Simulation summary

## Au3Cu (Pm-3m), Re substituting for Cu, 1 in 8
HSE06 results
N(E) within ~0.4 eV of E_F: 0.359 states/eV per atom

## trigonal ZnLiNaO2 (#156), K-for-Na substitution, 1 in 9
GW (G₀W₀@HSE06) results
calculated largest energy gap near the Fermi level: 4.262 eV
calculated HOMO-LUMO gap: 4.262 eV